First-principles data

| crystal | theory | bulk elastic modulus [GPa] |
|---|---|---|
| 1T-TaS₂ | r²SCAN+rVV10 | 50 |